First-principles data

Ti₂S₃Se in P3m1 by DFT (LDA) → elastic constant C33 61.65 GPa, elastic constant C44 21.49 GPa
InGaS₂ in R3m, in the InGaSe₂ lattice by PBEsol+D3(BJ) → elastic constant C33 9.22 GPa, elastic constant C44 8.42 GPa
NaSnP in P6₃mc by DFT-r2SCAN → elastic constant C33 46.08 GPa, elastic constant C44 14.06 GPa, Poisson's ratio (Hill average) 0.237, longitudinal speed of sound in a polycrystal 4.122 km/s, transverse speed of sound in a polycrystal 2.419 km/s, elastic Debye temperature 271.1 K
WMo3N4 in P63mc by DFT-PBEsol → elastic constant C33 800.2 GPa, elastic constant C44 300.7 GPa, Poisson's ratio (Hill average) 0.247, longitudinal speed of sound in a polycrystal 7.820 km/s, transverse speed of sound in a polycrystal 4.533 km/s, elastic Debye temperature 698.7 K
Li₂F in P3̄m1 by DFT-r2SCAN → elastic constant C33 102.8 GPa, elastic constant C44 4.09 GPa, Poisson's ratio (Hill average) 0.290
CaPd₅ in P6/mmm by r²SCAN+rVV10 → elastic constant C33 257.4 GPa, elastic constant C44 56.30 GPa, Poisson's ratio (Hill average) 0.314, longitudinal speed of sound in a polycrystal 4.868 km/s, transverse speed of sound in a polycrystal 2.533 km/s, elastic Debye temperature 324.1 K
Sr₂Zn₄TlIn in R3̄m by PBE+D3 → elastic constant C33 54.84 GPa, elastic constant C44 14.25 GPa, Poisson's ratio (Hill average) 0.322, longitudinal speed of sound in a polycrystal 2.844 km/s, transverse speed of sound in a polycrystal 1.458 km/s, elastic Debye temperature 170.2 K
CdI2-type MgBr2 in P-3m1 by PBE+D3(BJ) → elastic constant C33 22.21 GPa, elastic constant C44 5.24 GPa, Poisson's ratio (Hill average) 0.257
Cu₂InGaO₄ in P3̄m1 by r²SCAN+D3(BJ) → elastic constant C33 439.5 GPa, elastic constant C44 23.18 GPa, Poisson's ratio (Hill average) 0.364, longitudinal speed of sound in a polycrystal 5.831 km/s, transverse speed of sound in a polycrystal 2.700 km/s, elastic Debye temperature 394.0 K
wurtzite GaP in P6₃mc by revPBE+D3(BJ) → elastic constant C33 190.7 GPa, elastic constant C44 39.58 GPa
HgMgSeTe in R3m by DFT (LDA) → elastic constant C33 64.52 GPa, elastic constant C44 11.37 GPa, Poisson's ratio (Hill average) 0.357, longitudinal speed of sound in a polycrystal 3.257 km/s, transverse speed of sound in a polycrystal 1.538 km/s, elastic Debye temperature 165.7 K
Cd2SeTe in P3m1 by DFT-PBE → elastic constant C33 67.25 GPa, elastic constant C44 11.51 GPa, Poisson's ratio (Hill average) 0.345, longitudinal speed of sound in a polycrystal 3.248 km/s, transverse speed of sound in a polycrystal 1.579 km/s, elastic Debye temperature 164.7 K
Al4AsPN2 in P-42m by DFT-PBEsol → elastic constant C33 153.8 GPa, elastic constant C44 77.44 GPa, Poisson's ratio (Hill average) 0.324, Vickers hardness (empirical estimate) 7.151 GPa, longitudinal speed of sound in a polycrystal 7.410 km/s, transverse speed of sound in a polycrystal 3.783 km/s
CsKBrI in P4mm by DFT-PBEsol → elastic constant C33 13.42 GPa, elastic constant C44 2.54 GPa, Poisson's ratio (Hill average) 0.295, longitudinal speed of sound in a polycrystal 2.212 km/s, transverse speed of sound in a polycrystal 1.192 km/s, elastic Debye temperature 110.0 K
hexagonal diamond Si by DFT-PBEsol → elastic constant C33 210.3 GPa, elastic constant C44 47.04 GPa, Poisson's ratio (Hill average) 0.235, Vickers hardness (empirical estimate) 9.103 GPa, longitudinal speed of sound in a polycrystal 8.664 km/s, transverse speed of sound in a polycrystal 5.098 km/s; vs experimental value: Si (Fd-3m): Vickers hardness = 1100 kgf/mm²; Si (diamond cubic, Fd-3m): Poisson's ratio = 0.28 (300 K, (100) orientation); Si (diamond structure, Fd-3m): longitudinal speed of sound = 8433 m/s; Si (diamond, Fd-3m): transverse speed of sound = 5845 m/s (298 K)
Pb₂CdSe₃ in P3̄m1 by DFT-r2SCAN → elastic constant C33 83.31 GPa, elastic constant C44 28.36 GPa, Poisson's ratio (Hill average) 0.323, longitudinal speed of sound in a polycrystal 3.363 km/s, transverse speed of sound in a polycrystal 1.721 km/s, elastic Debye temperature 190.9 K